Within HSE06-D3(BJ)//r²SCAN+rVV10, the reaction [C4H9S]* + LaCp3 → C5H5* + [C4H9S]La(C5H5)2* (LaCp3 = tris(cyclopentadienyl)lanthanum) at a full inhibitor layer of butanethiol (bound by BuSH + OH* → C4H9S* + H2O; 3.3 per nm²) on amorphous HfO2 surface with an OH density of 6.7 nm⁻² (1.19 nm² cell) (remark: not checked against measurements; one patch of a glass that a learned potential made) is found to have a ΔEr for non-interacting reactants going to non-interacting products of 1.75 eV.
The reaction MoCl5 → MoCl4* + Cl* at a full inhibitor layer of aniline (bound by aniline → C6H6N* + ½ H2; 3.9 per nm²) on bare Cu(100) (1.01 nm² cell) was studied in optB88-vdW//r²SCAN+rVV10 (remark: not checked against measurements; the inhibitors move aside, over an unknown barrier), where its ΔEr for forming the adsorbed products from the non-interacting reactants equals -1.49 eV.
Within HSE06-D3(BJ)//r²SCAN+rVV10, the reaction AlH3(NMe3) → AlH3* + NMe3 (AlH3(NMe3) = trihydrido(trimethylamine)aluminium) on amorphous SiO2 surface with an OH density of 4.1 nm⁻² (1.45 nm² cell) (remark: not checked against measurements; one patch of a glass that a learned potential made; the slab has a lower form) is found to have a ΔEr for forming the adsorbed products from the non-interacting reactants of -0.42 eV, a ΔEr for non-interacting reactants going to non-interacting products of 0.19 eV and an energy required to desorb the gaseous product of 0.62 eV.
The reaction PC4H10O3* → C4H8 + PH2O3* at a full inhibitor layer of butylphosphonic acid (bound by BuPO3H2 → PC4H10O3* + ½ H2; 5.6 per nm²) on bare TiN(100) (1.78 nm² cell) was studied in r²SCAN+rVV10 (remark: this method missed its lab check on layers' densities and losses; other bonds change too; the products may lie far above their lowest places), where its reaction energy to the adsorbed products equals 1.49 eV.
The reaction MoO2(acac)2 → MoO(acac)2* + O* (MoO2(acac)2 = bis(acetylacetonato)dioxomolybdenum) at a full inhibitor layer of aniline (bound by aniline → C6H6N* + ½ H2; 2.7 per nm²) on clean W(110) surface (1.48 nm² cell) was studied in optB88-vdW//r²SCAN+rVV10 (remark: not checked against measurements), where its ΔEr for forming the adsorbed products from the non-interacting reactants equals -2.70 eV.
Within r²SCAN+rVV10, the reaction Si-H* + RuO4 → Si-(RuO4·H)* on H/Si(110) (1 H on each first-layer Si) (1.25 nm² cell) (remark: not checked against measurements) is found to have a ΔEr for forming the adsorbed products from the non-interacting reactants of -2.90 eV.
Within r²SCAN+rVV10, the reaction Ge-H* + RuO4 → Ge-(RuO4·H)* on Si0.5Ge0.5(100), with OH on each dimer's Si and H on its Ge, on alternate sides of the row (1.22 nm² cell) (remark: not checked against measurements; one random arrangement of the alloy) is found to have a reaction energy from the separated reactants to the adsorbed products, with the surface annealed of -3.32 eV.
Within r²SCAN+rVV10, the reaction O-H* + Ru(tmm)(CO)3 → O-Ru(CO)3(tmm·H)* (Ru(tmm)(CO)3 = tricarbonyl(trimethylenemethane)ruthenium) at a full inhibitor layer of pyridine (bound by pyridine → pyridine*; 1.9 per nm²), less one molecule per cell, on model ruthenium native oxide, disordered RuO2 on Ru(0001), OH density 3.8 per nm² (1.57 nm² cell) (remark: not checked against measurements; its electronic state is in doubt; one patch of a glass that a learned potential made; other bonds change too) is found to have a ΔEr for forming the adsorbed products from the non-interacting reactants of -1.18 eV.
The reaction MoCl5 → MoCl4* + Cl* at a full inhibitor layer of ethanol (bound by EtOH + OH* → C2H5O* + H2O; 3.4 per nm²), less one molecule per cell, on amorphous WO3 with 4.1 OH/nm² (model of the native oxide on W) (1.46 nm² cell) was studied in r²SCAN+rVV10 (remark: not checked against measurements; one patch of a glass that a learned potential made), where its ΔEr for forming the adsorbed products from the non-interacting reactants equals -1.10 eV.
Within rev-vdW-DF2//r²SCAN+rVV10, the reaction [C6H5O]* + MoCl5 → Cl* + [C6H5O]MoCl4 at a full inhibitor layer of phenol (bound by phenol → C6H5O* + H*; 1.7 per nm²) on amorphous Si3N4 surface with 4.3 NH2 nm⁻² and 4.3 NH nm⁻² (1.16 nm² cell) (remark: not checked against measurements; its edge-sharing tetrahedra may be unusually reactive; one patch of a glass that a learned potential made; the slab has a lower form) is found to have a ΔEr for forming the adsorbed products from the non-interacting reactants of -0.92 eV and a ΔEr for non-interacting reactants going to non-interacting products of 0.08 eV.
Within optB88-vdW//r²SCAN+rVV10, the reaction C3H9Si* → CH3* + C2H6Si* at a full inhibitor layer of (dimethylamino)trimethylsilane (bound by SiMe3(NMe2) → SiC3H9* + C2H6N*; 1.1 per nm²) on Ru(0001) surface covered by a quarter monolayer of oxygen on hcp sites in a (2×2) pattern (1.76 nm² cell) (remark: r2SCAN+rVV10 missed its lab check on layers' densities and losses; the products may lie far above their lowest places) is found to have a reaction energy to the adsorbed products of 1.05 eV.
Within r²SCAN+rVV10, the reaction Si(NCO)4 → Si(NCO)3* + NCO* at a full inhibitor layer of aniline (bound by aniline → C6H6N* + ½ H2; 2.6 per nm²) on bare Mo(110) (1.54 nm² cell) (remark: not checked against measurements) is found to have a ΔEr for forming the adsorbed products from the non-interacting reactants of 0.35 eV.